Formula, Symmetry, System, Functional, Result
trigonal In5AlN4As2, #156, "neutral N vacancy (site 1 of 4), 36 atoms per supercell", BEEF-vdW, density of states within about 0.4 eV of the Fermi energy 0.215 states/eV per atom
Ru2Co3, P3m1, "Ni substituting for Ru (site 4 of 4), 25% Ni", r²SCAN, density of states within about 0.4 eV of the Fermi energy 1.007 states/eV per atom; spin polarization near EF -19.81 %; net spin magnetization integrated over the cell 9.761 μB; maximum spin magnetic moment on a single atom 1.917 μB